First-principles data

| Crystal | System | Method | Remark | Result |
|---|---|---|---|---|
| gas-phase reaction PH2(NEtMe) → PH3 + MeN=CHMe | - | transition-state theory on ωB97M(2)//PBE0-D3(BJ) | not checked against measurements | log10 of the first-order rate coefficient at the high-pressure limit, in s⁻¹, at 200 °C -24.6; log10 of the first-order rate coefficient at the high-pressure limit, in s⁻¹, at 300 °C -18.0; log10 of the first-order rate coefficient at the high-pressure limit, in s⁻¹, at 400 °C -13.3 |
| monoclinic hafnium(IV) oxide | F substituting for O, threefold-coordinated O site, +1 charge state | HSE06 hybrid DFT | - | on-site force constant of F along the softest direction 3.2 eV/Å²; F self-force constant in the principal direction of intermediate stiffness 8.8 eV/Å²; largest eigenvalue of the on-site force-constant matrix of F 15.7 eV/Å² |
| amorphous In-Ga-Zn oxide (In:Ga:Zn = 1:3:2) | Ga atom (bonded to 4 O at 1.81 to 1.91 Å), defect-free, quenched sample 3 | r2SCAN meta-GGA | such values missed their lab check; a learned potential made the glass | gallium-71 quadrupolar coupling C_Q 17.7 MHz; EFG asymmetry parameter η 0.23 |
| Rh self-diffusion along the coincidence interface of Rh(111) with N-terminated wurtzite AlN(000-1) | 4:3 coincidence cell, rotation angle 30°, AlN strained by -0.1% and -0.1% | RPBE | the same calculation in r2SCAN missed its lab check; an idealized interface; may depend on the cell's width | total activation energy for diffusion along [1̄01] 1.85 eV; total activation energy for diffusion along [12̄1] 1.85 eV; activation energy difference relative to bulk diffusion, along the easiest direction -1.58 eV |